Calculated properties

crystal & system & functional & remark & stable charge state at the a-Si$_{3}$N$_{4}$ VBM [e] & q at E$_{F}$ = E$_{CBM}$ of amorphous Si$_{3}$N$_{4}$ [e] \\
\hline
a Si dangling bond (backed by three N) near the interface of SiO2 on Si3N4 & 2.0 Å into the amorphous Si3N4 from interface 1 & HISS & one site in one model; shallow levels aren't counted & 1 & -1 \\